Compound	Symmetry	Case	expt.	Method	Remark	Theoretical energy band gap [eV]
KLaHf2O6	P4/mmm	on the lattice of KLaTi2O6	-	PBEsol+U	-	3.5
AsB7N6	R3m	-	-	DFT-LDA	-	0.0
Be6CdS7	R3m	-	-	HISS	-	3.0
CuAlS2	P63/mmc	-	CuAlS2 (chalcopyrite, I-42d): band gap 3.49 eV (300 K, direct, electroreflectance)	GAM	-	1.9
GeSiTiW	Pmm2	-	-	HSE	-	0.0
Al3AsInSb3	R3m	-	-	SCAN	doubtful: the gap is so narrow that the bands may be crossed or inverted	0.0
MgNSc2	R-3m	-	-	MS2	-	0.0
Al2BInN4	P-42m	at 2.5 GPa	-	HSE	-	3.4
Bi2S6Sr	P-31m	-	-	HSE	-	0.8
AlC2InZr4	P-6m2	on the lattice of MgZr4InC2	-	HSE	-	0.0
AuLa2LiO2Se2	P-4m2	+1.6% biaxial strain in the (001) plane	-	HSE	-	2.1
As4K3RbSn2	Cm	-	-	HSE	-	1.6
AlCo2Cr	Fm-3m	+1% biaxial strain in the (001) plane	unstrained AlCo2Cr (L2_1, Fm-3m): band gap 0 eV (metallic, no gap)	rSCAN	-	0.0
Ga3AlP3Sb	Amm2	on the lattice of Ga3AlAs3Sb	-	r²SCAN	-	0.6
InSc2Zr	P4/mmm	+2% biaxial strain in the (001) plane, other dimensions held	-	HSE	-	0.0
AlAu6Pd	I4/mmm	on the lattice of MgPdAu6	-	HSE	-	0.0